First-principles data

r²SCAN predicts that C14 Laves phase HfCr₂ has a volume of 15.6 Å³/atom.